First-principles data

monoclinic hafnium(IV) oxide in No. 14, Si-for-Hf substitution adjacent to a La-for-Hf substitution, charge 0, spin 1/2, about C1 symmetry, nucleus: Hf with 7 O at 2.04 to 2.23 Å, 2.17 Å from the atom with the most spin
functional: r²SCAN on HSE06 geometries
remark: a lower, rearranged state exists
Voronoi atomic spin population ρ: -0.005 electrons

4H-carborundum, Pt-for-Si substitution, 4H polytype, charge -1, spin 3/2, on the hexagonal site of Si, about C3v symmetry, nucleus: Pt with 4 C at 2.07 to 2.09 Å, part of the defect and with the most spin
functional: DD-PBE0 on HSE06 geometries
Voronoi atomic spin population ρ: 1.019 electrons